Simulation summary

With PBE, we obtain for the (10-10) surface of CoCu3Sn4 [P-3m1] (3.5 Å film) a work function of 4.2 eV. With r2SCAN, we obtain for the pyrite-type PtBi2 (001) surface [Pa-3] (10.1 Å slab) a work function of 4.1 eV. With LDA, we obtain for the Sc2Al (11-20) surface [P63/mmc] (7.3 Å slab) a work function of 4.0 eV. Calculations on the B2 YRh (110) surface (14.4 Å slab) with rev-vdW-DF2 yield a work function of 3.8 eV. With r2SCAN, we obtain for the ε-HfH2 (100) surface [I4/mmm] (6.9 Å slab) a work function of 3.1 eV. With PBE, we obtain for the NiAuSn2 (11-20) surface [P-3m1] (10.4 Å slab) a work function of 4.5 eV. With PBE, we obtain for the Bi4Te2Se (11-20) surface [R-3m] (4.4 Å slab) a work function of 3.7 eV. Calculations on the CsCl-type CoTi (110) surface (6.3 Å slab) with PBE yield a work function of 4.2 eV. Calculations on the (100) surface of PtNiSi2 [Pmn21] (5.2 Å film) with PBEsol yield a work function of 4.8 eV. Calculations on the WMo2 (001) surface [Fmmm] (20.0 Å slab) with PBEsol yield a work function of 4.6 eV. Calculations on a neutral Zr vacancy in a sheet of ZrS2 (36 atoms/cell) with LDA yield a work function of 6.7 eV. Calculations on a sheet of GeBi2Te4 [R3m] (2 layers) with PBE (remark: doubtful) yield a work function of 4.3 eV. With r2SCAN+D3(BJ), we obtain for the hexagonal Laves phase HfAl2 (10-10) surface (13.6 Å slab) a work function of 3.9 eV. Calculations on the Cu3Au-type PdCu3 (111) surface (10.6 Å slab) with PBE yield a work function of 4.9 eV. With PBE, we obtain for the (100) surface of HfTiN2 [P4/nmm] (7.8 Å film) a work function of 3.5 eV. In experiments on CoSi (P213), the work function is 4.87 eV (polycrystal). Calculations on the FeSi-type CoSi (001) surface (8.8 Å slab) with PBE+D2 yield a work function of 4.5 eV.